First-principles data

- AlAsO4 [P6222]: DD-RSH-CAM with spin-orbit coupling theoretical excess of the least direct gap over the band gap by DD-RSH-CAM 0.01 eV
- SrSc2Te4 [Pnma]: DD-RSH-CAM with spin-orbit coupling theoretical excess of the least direct gap over the band gap by DD-RSH-CAM 0.00 eV
- La2Si2O7 [P21/c]: DD-RSH-CAM with spin-orbit coupling theoretical excess of the least direct gap over the band gap by DD-RSH-CAM 0.12 eV
- orthorhombic LaScO3 [Pnma]: DD-RSH-CAM with spin-orbit coupling theoretical excess of the least direct gap over the band gap by DD-RSH-CAM 0.00 eV
- Sc2TeO6 [P321]: DD-RSH-CAM with spin-orbit coupling theoretical excess of the least direct gap over the band gap by DD-RSH-CAM 0.10 eV
- ZnC4H2O4·2H2O [P21/c]: DD-RSH-CAM with spin-orbit coupling theoretical excess of the least direct gap over the band gap by DD-RSH-CAM 0.00 eV
- γ-Y2Si2O7: DD-RSH-CAM with spin-orbit coupling theoretical excess of the least direct gap over the band gap by DD-RSH-CAM 0.07 eV
- Lu4Ra3O9 [R-3m]: DD-RSH-CAM with spin-orbit coupling theoretical excess of the least direct gap over the band gap by DD-RSH-CAM 0.07 eV
- HgLa2O4 [Pnma]: DD-RSH-CAM with spin-orbit coupling theoretical excess of the least direct gap over the band gap by DD-RSH-CAM 0.10 eV